Simulation summary

Compound  Symmetry  Theory  E_form [eV atom⁻¹]
Al3 As1 P2  P3m1, No. 156  GGA-PBE  -0.60
orthorhombic MgSiN2  -  revPBE  -1.04